Simulation summary

α-cristobalite GeO₂ (space group P4₁2₁2), Al-for-Ge substitution, 1 in 8 | DFT-PBEsol | substitution energy: -0.79 eV
ordered Si₀.₁₂₅Ge₀.₈₇₅ (space group P3m1), B-for-Ge substitution (site 5 of 7), 1 in 28 | DFT-PBEsol | substitution energy: 0.86 eV
ZrHfCN (space group R3m), Na-for-Hf substitution, 1 in 7 | DFT-PBE | substitution energy: 3.96 eV
ordered W₀.₅Mo₀.₅S₀.₅Se₁.₅ (space group P3m1), Sb-for-Mo substitution, 1 in 4 | vdW-DF-C09 (remark: doubtful: it includes the strain energy of another functional's geometry) | substitution energy: 4.81 eV
stannite SnCdCu₂S₄, P-for-S substitution, 1 in 16 | DFT-PBE | substitution energy: 1.05 eV
Al₂Se₃ (space group R3), Sb-for-Se substitution (site 2 of 4), 1 in 24 | DFT-PBEsol | substitution energy: 1.86 eV
GaB₂P₃ (space group P3m1), Se-for-P substitution (next to 1 B), 1 in 12 | SCAN (remark: doubtful: it includes the strain energy of another functional's geometry) | substitution energy: 1.16 eV
Al₂NbTi₃C₂ (space group P3m1), B-for-C substitution (next to 6 Ti), 1 in 8 | DFT-PBE | substitution energy: 1.47 eV
GaInO₃ (space group R3c), Si-for-Ga substitution, 1 in 8 | DFT (r2SCAN) | substitution energy: -0.48 eV
rock-salt LaSb (space group Fm3̄m), Hf-for-La substitution, 1 in 16 | MACE-MPA-0 (machine-learned potential) | substitution energy: 2.08 eV
BaK₃Se₂Cl (space group P4/mmm), Te-for-Cl substitution, 1 in 4 | DFT (r2SCAN) | substitution energy: 3.04 eV
Ti3Ta3Al2C4 (space group P3m1), Nb substituting for Ti (site 3 of 3), 1 in 12 | DFT-PBEsol | substitution energy: 0.46 eV
TiSrO₃ (space group P4/mmm), Y-for-Sr substitution, under +1% of biaxial strain in the (001) plane, 1 in 6 | DFT-PBE | substitution energy: -0.27 eV
CdPbTe₂ (space group R3̄m), Sb-for-Te substitution, 1 in 14 | DFT (LDA) (remark: doubtful: it includes the strain energy of another functional's geometry) | substitution energy: 0.92 eV
ordered In₀.₄Ga₀.₄Al₀.₂Sb (space group Cm), Hg-for-In substitution (site 2 of 2), 1 in 6 | PET-MAD-S 1.6 (machine-learned potential) | substitution energy: 0.77 eV
ordered In₀.₂Al₀.₈Sb (space group Cm), Ge-for-Sb substitution (site 2 of 5), 1 in 15 | SevenNet-0 (machine-learned potential) | substitution energy: 0.40 eV
InSc₂N₃ (space group I4/mmm), O-for-N substitution (next to 4 In and 2 Sc), 1 in 15 | SevenNet-0 (machine-learned potential) | substitution energy: -2.37 eV
PtTiSi₂ (space group Pm), Ag-for-Pt substitution (site 2 of 4), 1 in 8 | DFT (r2SCAN) (remark: doubtful: it includes the strain energy of another functional's geometry) | substitution energy: 1.97 eV
cubic Laves phase Mo₂Zr, Mn-for-Mo substitution, 1 in 16 | DFT-PBE (remark: doubtful: it includes the strain energy of another functional's geometry) | substitution energy: 0.21 eV
CaMgF4 (space group Cmmm), Li substituting for Mg, 1 in 4 | PET-OMat-S (machine-learned potential) | substitution energy: 5.03 eV
NbTiCN (space group R3m), Zr-for-Ti substitution, 1 in 7 | DFT-PBEsol | substitution energy: 0.24 eV
ordered MoS₀.₂₅Se₀.₇₅Te (space group P3m1), Sb-for-Te substitution (site 4 of 4), 1 in 12 | optB88-vdW (remark: doubtful: it includes the strain energy of another functional's geometry) | substitution energy: 1.02 eV
ReW₂NbS₈ (space group Pmm2), Mo-for-W substitution (site 2 of 2), 1 in 4 | r2SCAN+D3(BJ) | substitution energy: -0.25 eV
SnO₂ (space group Cmmm), Bi-for-Sn substitution (site 2 of 2), under +1% of biaxial strain in the (110) plane, 1 in 8 | SCAN (remark: doubtful: it includes the strain energy of another functional's geometry) | substitution energy: 3.36 eV
h-ScN, O-for-N substitution, 1 in 16 | DFT-PBE | substitution energy: -2.74 eV
W₂Hf₂C₃ (space group R3̄m), P-for-C substitution (next to 3 Hf and 3 W), 1 in 12 | DFT-PBE | substitution energy: 1.55 eV
SnGe (space group F-43m), Al substituting for Sn, 1 in 16 | SevenNet-l3i5 (machine-learned potential) | substitution energy: -0.27 eV
ScAlO3 perovskite (space group Pnma), Ga substituting for Sc, 1 in 8 | TPSS (remark: doubtful: it includes the strain energy of another functional's geometry) | substitution energy: 4.75 eV
WMoGeSi3 (space group P4mm), Pb substituting for Mo, 1 in 4 | MACE-MPA-0 (machine-learned potential) | substitution energy: 6.59 eV
RuNiSi (space group Pm), Al substituting for Ni (site 4 of 4), 1 in 8 | SevenNet-l3i5 (machine-learned potential) | substitution energy: -0.40 eV
ordered HfSe₀.₅Te₁.₅ (space group P3m1), Cl-for-Se substitution, 1 in 4 | TPSS (remark: doubtful: it includes the strain energy of another functional's geometry) | substitution energy: -0.32 eV
beta-AlF₃, Pb-for-Al substitution (site 1 of 2), 1 in 6 | SevenNet-l3i5 (machine-learned potential) | substitution energy: 6.97 eV